Computed values

HgInPSe in R3m, (01-18) surface; r2SCAN+rVV10; surface energy per unit area 0.6 J m⁻²
PbPdTi(100) slab in P-4, #81; r2SCAN meta-GGA; surface energy per unit area 1.3 J m⁻²